First-principles data

With r2SCAN, we obtain for tetragonal Pd₂Sc₂Ca in P4/mbm a permittivity at 633 nm (ε1) of -4.6 and a permittivity at 633 nm (ε2) of 10.

With r2SCAN+rVV10, we obtain for orthorhombic Bi₃Te₄ in Cmmm a permittivity at 633 nm (ε1) of -6.4 and a permittivity at 633 nm (ε2) of 39.

With r2SCAN, we obtain for Sr2Ag5Ga3 in P-4m2 a permittivity at 633 nm (ε1) of -11 and a permittivity at 633 nm (ε2) of 18.

With r2SCAN, we obtain for orthorhombic PtPdP in Pnma a permittivity at 633 nm (ε1) of -3.8 and a permittivity at 633 nm (ε2) of 22.

With r2SCAN, we obtain for monoclinic Nb₈TaTi₂ in C2/m a permittivity at 633 nm (ε1) of -5.7 and a permittivity at 633 nm (ε2) of 15.

Calculations on hexagonal AlTi₄GeC₂ in P-6m2 with r2SCAN yield a permittivity at 633 nm (ε1) of 2.7 and a permittivity at 633 nm (ε2) of 17.

Calculations on Sc6As3SeS2 in C2/m with r2SCAN yield a permittivity at 633 nm (ε1) of 5.5 and a permittivity at 633 nm (ε2) of 5.2.

Calculations on tetragonal AuNiV₂ in P4/mmm with r2SCAN yield a permittivity at 633 nm (ε1) of 3.4 and a permittivity at 633 nm (ε2) of 26.

With r2SCAN, we obtain for hexagonal Ga₂Ni₃Mg in P6₃/mmc a permittivity at 633 nm (ε1) of -8.3 and a permittivity at 633 nm (ε2) of 14.

With r2SCAN, we obtain for orthorhombic Ga₄Au₄Ba₃ in Immm a permittivity at 633 nm (ε1) of -8.1 and a permittivity at 633 nm (ε2) of 13.

With r2SCAN, we obtain for rhombohedral Cu₆Pt₂Pd₃ in R-3m a permittivity at 633 nm (ε1) of -12 and a permittivity at 633 nm (ε2) of 16.

With r2SCAN, we obtain for Tc2C in P63/mmc a permittivity at 633 nm (ε1) of 30 and a permittivity at 633 nm (ε2) of 21.